Simulation summary

LDA force theorem, mean field run on copper manganese oxide Cu3MnO5 in C2221, transition: Curie finished: mean-field Curie temperature from the magnetic force theorem = 211 K
PBE force theorem, mean field run on chromium vanadium fluoride CrVF6 in R-3, transition: Curie finished: mean-field Curie temperature from the magnetic force theorem = 178 K
PBE force theorem, mean field run on Y2Co15Cu2 in R-3m, transition: Curie finished: mean-field Curie temperature from the magnetic force theorem = 1380 K
PBE force theorem, mean field run on Mn4Bi3Sb in P-6m2, transition: Curie finished: mean-field Curie temperature from the magnetic force theorem = 674 K